First-principles data

A (11-20) film of BiNaRbTl (thickness: approx. 11 Å, indexing: ordered cell, substitution: K for outermost Na) was studied in PBEsol, where its mean distance to the nearest neighbour equals 3.255 Å, its height between the outermost atoms equals 9.441 Å and its distance from a replaced site to the nearest atom of the rest of the film equals 3.315 Å.

Within PBEsol, a (001) film of ReTe2 (about 13 Å thick, with S for the outermost Te) is found to have a mean distance to the nearest neighbour of 2.503 Å, a height between the outermost atoms of 10.65 Å and a distance from a replaced site to the nearest atom of the rest of the film of 2.275 Å.

monoclinic Ag2Cu7(100) surface (space group #12) (film 20.8 angstroms in thickness) was studied in r2SCAN, where its mean distance to the nearest neighbour equals 2.521 Å, its distance between the film's outermost nuclei equals 18.95 Å and its shortest distance between two atoms equals 2.444 Å.

Within r2SCAN, the (110) surface of Ta3Ru (space group Fm-3m) (6.8 Å film) is found to have a mean distance to the nearest neighbour of 2.715 Å, a distance between the film's outermost nuclei of 4.691 Å and a shortest distance between two atoms of 2.641 Å.